Co (P63/mmc), bound vacancy–oxygen pair, ferromagnetic state, vacancies in thermal equilibrium, H2O and H2 partial pressures both 1 bar, provided no compound forms by PBEsol on rescaled RPBE geometries (remark: not checked against measurements) => log10 of the equilibrium concentration of dissolved O in atoms per host atom at 100 °C -45.7, log10 of the equilibrium concentration of dissolved O in atoms per host atom at 400 °C -25.8, log10 of the equilibrium concentration of dissolved O in atoms per host atom at 800 °C -16.4
gas-phase reaction MoO2HI → MoO2 + HI by PBE0-D3(BJ) (remark: not checked against measurements; the saddle lies below the separated products; the products need a change of spin) => ΔH‡_298K for a single step 246.0 kJ mol⁻¹, entropy of activation at 298 K and 1 bar (one step) 19 J/(mol K)
the gas-phase dissociative ionization e⁻ + NClBr2 → NClBr⁺ + Br + 2 e⁻ by PBE0-D3(BJ)//ωB97X-D3(BJ) (remark: not checked against measurements) => thermochemical onset at 0 K 10.86 eV
anatase-type TiO2 with Ti-site co-doping by 1 Ga and 1 Sb per 8 formula units, most stable configuration found, cell and ions fully relaxed, P-42m symmetry, ideal anatase axes (a ≤ b), single-domain response at fixed strain, T = 0 K by r2SCAN+rVV10 with PBEsol's Born charges and ε∞ (remark: this method missed its lab check) => b-axis relative permittivity between −1 and +1 MV/cm 40.6, P_ind along b at 1 MV/cm 3.51 μC/cm2, b-axis energy storage density (ESD) at 1 MV/cm 1.75 J/cm³